Computed values

| Compound | Functional | Remark | Defect segregation energy with respect to bulk TiN (negative = bound) [eV] |
|---|---|---|---|
| diffusion of the O interstitial or interstitialcy along the Σ17 (410)[001] symmetric tilt grain boundary in rock-salt TiN | RPBE | not checked against measurements | -5.63 |